Computed values

Formula	Symmetry	System	Theory	Result	observed
hexagonal U-Rh-Al compound URhAl	No. 189	+2.25% uniaxial strain along [0001], other dimensions held	DFT-r2SCAN	DOS near E_F (about ±0.2 eV) 0.935 states/eV per atom; degree of spin polarisation around E_F 42.14 %; max. atomic spin moment m_s 2.210 μB	unstrained URhAl (ZrNiAl type, P-62m): ordered moment 0.94 μB (for U, polarized neutron diffraction)
tetragonal zirconium tungsten carbide (Zr2WC2)	No. 127	-	HSE12s	DOS near E_F (about ±0.2 eV) 0.198 states/eV per atom	-
cubic Ta-Mo compound TaMo2	No. 227	on the lattice of TaCr2	r²SCAN+rVV10	DOS near E_F (about ±0.2 eV) 1.067 states/eV per atom	-
rhombohedral Co-Au-Sn compound Co2AuSn4	No. 166	at 2.5 GPa	OFR2	DOS near E_F (about ±0.2 eV) 0.496 states/eV per atom	-